beta-Si3N4 (space group P63/m), Ag on Si's site, charge +1, spin 2, about Cs symmetry, nucleus: Si with 4 N at 1.69 to 1.74 Å, 3.6 Å from the atom with the most spin, mean of 2 alike | DD-PBE0 on HSE06 geometries (remark: the ground state is unsure) | Voronoi spin population of the atom: 0.007 electrons
a Ge dangling bond (backed by two Si and one Ge) near the interface of SiO2 on relaxed Si0.5Ge0.5(001), 1.4 Å into the Si0.5Ge0.5 from interface 1, total charge 0, reaction: Ge-H + H2O → Ge-OH + H2 | DFT-HSE06 (remark: one path at one site in one model; not checked against measurements) | forward energy barrier: 1.66 eV | back-reaction barrier, Eb,rev: 1.16 eV | reaction energy, ΔE: 0.50 eV
Si(100)-(2×1):Br with Br–Si–Si–Br dimers, C atom (in C2H6Al; bonded to 3 H and Al; one of 2 alike) of reacted AlMe3 (split into C2H6AlBr (with Br from the slab, with no bond to the surface) and CH3 (on Si)), surface coverage 0.85 nm⁻² | r2SCAN ΔSCF on r2SCAN+rVV10 geometries (remark: not checked against measurements; other products may be lower) | C 1s core-electron binding energy shift (ΔCEBE) relative to C attached to 3 H and Al in an isolated Al(CH3)3 molecule: -0.79 eV | initial-state C 1s CLS (ref.: C bonded to 3 H and Al in gas-phase TMA, AlMe3): 0.47 eV | final-state (screening) contribution to the C 1s core-level shift relative to C bonded to 3 H and Al in gaseous AlMe3: -1.26 eV
cubic Y₂O₃, oxygen-oxygen pair (Oᵢ–Oᵢ), charge +1, spin 1/2, about C1 symmetry, nucleus: O with 4 Y at 2.21 to 2.33 Å, 2.88 Å from the atom with the most spin | DFT-HSE06 | isotropic ¹⁷O hyperfine constant A_iso: -3.51 MHz | uniaxial hyperfine constant b of the oxygen-17 nucleus (A∥ = a + 2b): -3.49 MHz | electric quadrupole interaction constant eQV_zz/h of O-17: -0.93 MHz | nuclear quadrupole coupling asymmetry η: 0.34 | Voronoi spin population of the atom: 0.018 electrons | net s-electron spin within the atom's projector augmented-wave sphere: 0.001 electrons
α-quartz SiO2 (space group P3221), Mg on Si's site next to interstitial Li, net spin 1 μB at charge +2 and 2 μB at charge +1, in a metastable form at charge +1 | DFT-r2SCAN (remark: it has rearranged away from the named sites; the same atoms are lower as another defect; a lower electronic state was found; one charge would lose its carrier to a band; such energies were too low in their lab check) | vertical emission energy for radiative electron capture at charge state +2: 2.68 eV | vertical absorption energy for exciting a valence band electron to the defect at charge +2: 3.93 eV
ZnO, copper-sodium pair (CuZn–NaZn), charge 0, spin 1, about Cs symmetry, nucleus: Cu with 4 O at 1.84 to 1.93 Å, part of the defect and with the most spin | DFT-HSE06 (remark: transition-metal guests' couplings missed their lab check; the orbital term is left out, and may be large) | dipolar ⁶³Cu hyperfine coupling A_dip (A∥ = A_iso + 2A_dip): -37.8 MHz
Ni₂Si (space group Pnma, #62), vacancy-assisted aluminum migration, Ni sublattice, paired with V_Ni, lattice parameters b < a < c | optB86b-vdW on r2SCAN geometries (remark: not checked against measurements; activation energies built on it missed their lab check) | migration barrier Em (∥ [100]): 1.31 eV | upper bound on the 3D migration barrier: 1.52 eV | energy of the highest solute–vacancy exchange transition state above the lowest-energy solute–vacancy pair: 1.03 eV
gas-phase ligand exchange MoHCp(CO)3 + Al(CH3)3 → Mo(CH3)Cp(CO)3 + AlH(CH3)2 | transition-state theory with Eckart tunneling on PW6B95-D3(BJ)//ωB97X-D3(BJ) (remark: not checked against measurements) | log10(k∞/cm³ molecule⁻¹ s⁻¹) at 100 °C: -38.2 | log10(k∞/cm³ molecule⁻¹ s⁻¹) at 200 °C: -33.4 | log10(k∞/cm³ molecule⁻¹ s⁻¹) at 300 °C: -30.2 | log10(k∞/cm³ molecule⁻¹ s⁻¹) at 400 °C: -27.9
HfZrO₄ (space group Pc, #7), strontium-tungsten pair (SrHf–WHf), polar orthorhombic phase, Hf and Zr in alternate (001) planes, charge +1, spin 1/2, about C1 symmetry, nucleus: W with 7 O at 1.77 to 2.30 Å, part of the defect, 3.77 Å from the atom with the most spin | DD-PBE0 on HSE06 geometries (remark: transition-metal guests' couplings missed their lab check; this charge is never the stable one; the isotropic part lacks core polarization) | axial hyperfine parameter b for ¹⁸³W (with A∥ = a + 2b): 0.03 MHz
cubic diamond (C), magnesium-nitrogen pair (MgC–NC), charge +1, spin 1, about C3v symmetry, nucleus: C with 3 C at 1.48 to 1.49 Å and 1 Mg at 1.87 Å, with the most spin, mean of 3 alike | DFT-HSE06 | ¹³C isotropic hyperfine parameter a_iso: 30.7 MHz | ¹³C anisotropic hyperfine parameter b (A∥ = a + 2b): 25.3 MHz | Voronoi spin population of the atom: 0.407 electrons | net s-electron spin within the atom's projector augmented-wave sphere: 0.017 electrons | net p-electron spin within the atom's projector augmented-wave sphere: 0.272 electrons
GaN, sodium substitutional on gallium (NaGa), charge -1, Cs but nearly C3v symmetry, local vibrational mode: the highest of 8, mostly of atoms other than the defect's Na | HSE06 at r2SCAN's lattice (remark: may lie within the host's longitudinal optical band) | harmonic vibrational frequency: 778 cm^-1
CH₃F adsorbed on the Si-terminated Mo₅Si₃(110) surface | r2SCAN+rVV10//rev-vdW-DF2 (remark: the same calculation in rev-vdW-DF2 missed its lab check) | adsorption energy (negative values indicate binding): -0.27 eV | reaction energy to form it from the gases CH₄, HF and H₂: 0.93 eV
normal Si–Si bond in the vicinity of the Si(001)-SiO₂ interface (model no. 2), 1.9 Å into the Si from interface 1, total charge 0, reaction: Si-Si + HCl → Si-Cl + H-Si | HISS (remark: one path at one site in one model; not checked against measurements) | forward energy barrier: 1.04 eV | back-reaction barrier, Eb,rev: 1.70 eV | reaction energy, ΔE: -0.65 eV
ordered ZnSe0.25S0.75 (space group P-43m), B at the Zn position, atomically ordered alloy | DFT-HSE06 (remark: a charge may not be stable; this method missed its lab check) | lower limit of the stable charge states: -1 e
4H-SiC, magnesium-hydrogen pair (Mg_Si–Hᵢ), quasi-cubic (k) Si site, total magnetic moment 2 μB for q = +1 and 1 μB for q = 0, metastable configuration for q = +1 | HISS (remark: such values missed their lab check) | vertical emission energy for radiative electron capture at charge state +1: 2.85 eV | E_abs for electron photoemission to the conduction band from q = 0 (vertical): 3.65 eV | vertical absorption energy for exciting a valence band electron to the defect at charge +1: 0.83 eV
WN (space group Pm-3m, #221), bismuth substitutional on tungsten (BiW), chemical-potential range limited by precipitation of the pure elements or by vacancies forming spontaneously, without other compounds as competing phases | optB86b-vdW on r2SCAN geometries (remark: not checked against measurements) | heat of solution of bulk bismuth at the W-rich limit: 6.28 eV | heat of solution of bulk bismuth at the N-rich limit: 5.20 eV
RuSi (space group Pm-3m), I trapped at a vacancy of Ru, I next to 8 Si and 6 Ru | RPBE on rescaled r2SCAN geometries (remark: not checked against measurements; the small cell strains the interstitial, raising its energy) | interstitial I–vacancy binding energy without zero-point correction (positive = attractive): 4.79 eV | trapping energy of interstitial iodine at the vacancy (positive if trapping is favourable, including r2SCAN zero-point energy): 4.80 eV
amorphous ternary oxide containing gallium and zinc in a mole ratio of 1 to 1, Zn atom (bonded to 4 O; 2.44 Å from the defect) at interstitial H (charge +1; as a hydroxyl; nearest metals Ga at 2.4 Å, Zn at 2.4 Å, Ga at 2.7 Å, Ga at 2.7 Å and Zn at 2.9 Å) | LAK on r2SCAN geometries (remark: such values missed their lab check; a learned potential made the glass; includes a lasting rearrangement of the glass; the sign means little, as η is near 1) | ⁶⁷Zn NQCC (C_Q): -20.8 MHz
α-Al₂O₃ (space group R-3c, #167), germanium-hafnium pair (GeAl–HfAl), charge +1, spin 1/2, about C3 symmetry, nucleus: O with 1 Ge at 1.83 Å and 3 Al at 1.88 to 2.05 Å, 1.83 Å from the atom with the most spin, mean of 3 alike | DFT-HSE06 (remark: this charge is never the stable one) | net p-electron spin within the atom's projector augmented-wave sphere: 0.050 electrons
AlI₃ adsorbed on a NiAl(110) surface terminated by aluminum and nickel and already carrying 3.7 cyclopentadienyl ligands per square nanometer, simulation cell of 1.64 nm² in the surface plane | rev-vdW-DF2 (remark: an adsorbed state may be short-lived; it may split as it lands) | net Bader charge of the adsorbate: 0.00 e | Δφ on adsorption: 1.07 eV | upper end of the adsorbate's harmonic vibrational spectrum: 373 cm^-1
β-Ga2O3 (space group C2/m), Fe on Ga's site next to Mg on Ga's site, charge -1, spin 5/2, on the Ga site with 6 O at a mean 2.00 Å and the Ga site with 6 O at a mean 2.00 Å, about C1 symmetry, nucleus: Ga with 4 O at 1.81 to 1.87 Å, 3.26 Å from the atom with the most spin | DD-PBE0 on HSE06 geometries (remark: the isotropic part lacks core polarization) | Fermi contact term for ⁶⁹Ga: 9.54 MHz | b(⁶⁹Ga) (axial hf term, A∥ = a + 2b): 1.02 MHz
bare Pd(111), Co atom (in C6H5CoO; bonded to 6 C, and to 2 Pd of the surface) of the adsorbed product of the step CoCp(CO)2 → Co(C5H5)(CO)* + CO*, coverage 0.95 per nm² | PBEsol ΔSCF on r2SCAN+rVV10 geometries (remark: its lab check passed, but had no case like this; may be in another magnetic state; its calibration, in a metal, may not carry over; the product may have lower forms; less sure for a transition metal in a compound) | binding energy of the Co 2p3/2 photoemission line (zero at the Fermi level, calibrated using one measured line): 778.56 eV
amorphous In-Ga-Zn oxide (In:Ga:Zn = 3:2:1), O atom (bonded to 2 In and 1 Ga; 3.81 Å from the defect) at interstitial H (charge +1; as a hydroxyl; nearest metals Ga at 2.4 Å, In at 2.6 Å, Ga at 2.7 Å, Ga at 3.1 Å and Ga at 3.2 Å) | HSE06 on r2SCAN geometries (remark: such values missed their lab check; a learned potential made the glass; includes a lasting rearrangement of the glass) | ¹⁷O quadrupolar coupling constant C_Q: 4.69 MHz
F(ads) on tetragonal WSi₂(112) with Si termination and 4.8 O(ads) per nm² already present, simulation cell of 1.24 nm² in the surface plane | RPBE//rev-vdW-DF2 (remark: the same calculation in rev-vdW-DF2 missed its lab check on clean surfaces; the surface itself rearranges) | adsorption energy (negative values indicate binding): -5.35 eV | coverage-induced change in adsorption energy from the clean surface (positive if weaker): -0.08 eV